DFT results

LAK on r2SCAN geometries run on non-crystalline InGaZnO4 formed by cooling at 3 kelvin per picosecond, O atom (bonded to 1 In and 2 Ga; 1.71 Å from the defect) at interstitial H (charge -1; as a hydroxyl; nearest metals Ga at 2.3 Å, Ga at 2.5 Å, In at 2.7 Å, In at 2.9 Å and Ga at 2.9 Å) (remark: such values missed their lab check; a learned potential made the glass; it may ionize in a larger cell; metals trap two of the electrons, and in HSE06 such forms are almost never as stable as charge +1; includes a lasting rearrangement of the glass) finished: NQCC C_Q for ¹⁷O = 4.69 MHz